Computed values

Calculations on NbVSSe3 (P3m1) with DFT-LDA yield a magnetization M of 0.00 μB/atom.